DFT results

formula, space group, system, functional, remark, result
PtNiSi₂, Pmn2₁, lattice fixed to that of PtPdSi₂, TPSS, -, density of electronic states g(E) within roughly 0.2 eV on either side of the Fermi level 0.322 states/eV per atom
Sn₂GeSi, P3m1, -, MS2, -, calculated bandgap 0.00 eV
Fe₈Co₅Pd₃, Cmm2, -, EAM (force field), doubtful: it relaxed to a cell whose proportions differ from the given one's by over 8%, cell volume per atom 12.0 Å^3/atom
Co₈Ni₄As₄P, I4/m, -, DFT-PBE, -, maximum site-projected spin moment 0.010 μ_B
Fe₃Co₃Si₂, R3m, -4.5% (0001) biaxial strain, DFT-r2SCAN, -, maximum site-projected spin moment 2.907 μ_B
Co3Al4, Cm, -, DFT-PBEsol, -, "a-axis length 8.695 Å; unit-cell parameter b 2.700 Å; length of lattice vector c 7.563 Å; calculated density 5.327 g/cm3; nearest-neighbor distance averaged over all atoms 2.382 Å; ∠(a, c) of the conventional cell 91.51 degrees"
NbMoN₂, P-6m2, -, DFT-PBE, -, cell volume per atom 10.6 Å^3/atom
ZrSiC₂, Pm, -, PET-OMat-S (machine-learned potential), -, frequency of the lowest Γ-point optical mode (negative values denote imaginary frequencies) 96.60 cm⁻¹
La3Sc3Tl2C2, P-4m2, -, DFT-PBEsol, -, a-axis length 4.805 Å; length of lattice vector c 9.822 Å; calculated density 7.208 g/cm3; nearest-neighbor distance averaged over all atoms 2.555 Å
PtNiGeSi, Pm, -, DFT-PBEsol, -, density of electronic states g(E) within roughly 0.2 eV on either side of the Fermi level 0.270 states/eV per atom
WMoS4, P-6m2, -2% uniaxial strain along [11-20], PBE+D3(BJ), without LO-TO splitting, highest Γ-point phonon frequency 470 cm⁻¹
Cd₇ZnS₈, P3m1, +1.6% (11-20) biaxial strain, HSE06@PBE, -, calculated smallest direct gap 2.035 eV